DFT results

YFe2Si2 [I4/mmm], +2% biaxial strain in the (001) plane | PET-OMat-S (machine-learned potential) | strain energy per atom: 8.520 meV per atom | average in-plane stress (tensile positive): 4.597 GPa
ordered NiGe$_{0.125}$Si$_{0.875}$ [Pm], uniaxially strained by +1.5% along [100] | DFT (PBE) (remark: doubtful) | strain energy per atom: 1.344 meV per atom
MgZnCu [Imma], +1.2% uniaxial strain along [100] | DFT-LDA (remark: doubtful) | strain energy per atom: 0.833 meV per atom | σ$_{uniaxial}$ (tensile > 0): 2.099 GPa
ordered CdSe$_{0.5}$Te$_{0.5}$ [Cm], biaxially strained by -2% in the (001) plane | bond-order (force field) | strain energy per atom: 5.395 meV per atom | average in-plane stress (tensile positive): -1.536 GPa
WVO4 [Cmmm], -0.5% uniaxial strain along [010] | PET-OMat-S (machine-learned potential) (remark: doubtful: it relaxed to a cell whose proportions differ from the given one's by over 8%) | strain energy per atom: 0.265 meV per atom | σ$_{uniaxial}$ (tensile > 0): -1.485 GPa
zinc silicon nitride (ZnSiN$_{2}$) [P3m1], uniaxially strained by -1% along [0001] | WC | strain energy per atom: 1.311 meV per atom | σ$_{uniaxial}$ (tensile > 0): -3.702 GPa
NaI [Fm-3m], +1.2% biaxial strain in the (001) plane | MACE-MPA-0 (machine-learned potential) | strain energy per atom: 0.943 meV per atom | average in-plane stress (tensile positive): 0.350 GPa
TiSiC$_{2}$ [P3m1], biaxially strained by -2.4% in the (0001) plane | PET-OMAD-S (machine-learned potential) | strain energy per atom: 13.83 meV per atom | average in-plane stress (tensile positive): -8.497 GPa
SnGe2SiO8 [Cmm2], -2% biaxial strain in the (001) plane | rigid-ion Morse (force field) | strain energy per atom: 12.75 meV per atom | average in-plane stress (tensile positive): -10.86 GPa
MgLa$_{2}$Ge$_{2}$ [P4/mbm], uniaxial strain ∥ [110]: -3%, transverse dimensions constant | PET-OMat-S (machine-learned potential) | strain energy per atom: 8.186 meV per atom | σ$_{uniaxial}$ (tensile > 0): -3.420 GPa
Y$_{3}$ScCu$_{4}$ [Im$\bar{3}$m], biaxially strained by +1% in the (111) plane | SevenNet-0 (machine-learned potential) | strain energy per atom: 1.288 meV per atom | average in-plane stress (tensile positive): 1.025 GPa
WC-type niobium nitride [P$\bar{6}$m2], biaxially strained by -0.8% in the (0001) plane | MACE-MPA-0 (machine-learned potential) | strain energy per atom: 3.411 meV per atom | average in-plane stress (tensile positive): -6.342 GPa
TiTaCo$_{6}$ [P4/mmm], uniaxially strained by -2% along [100] | PET-OMat-S (machine-learned potential) | strain energy per atom: 2.467 meV per atom | σ$_{uniaxial}$ (tensile > 0): -3.283 GPa
zinc-blende GaN [F-43m], +2.25% uniaxial strain along [111] | r2SCAN+D3(BJ) | strain energy per atom: 6.613 meV per atom | σ$_{uniaxial}$ (tensile > 0): 8.494 GPa
MnCo [R$\bar{3}$m], uniaxially strained by +2% along [11$\bar{2}$0] | MEAM (force field) | strain energy per atom: 2.378 meV per atom | σ$_{uniaxial}$ (tensile > 0): 3.225 GPa
ScSnGeSbSe$_{5}$ [P3m1], biaxially strained by -2% in the (0001) plane | r2SCAN0 (remark: doubtful: it includes the strain energy of another functional's geometry) | strain energy per atom: -3.563 meV per atom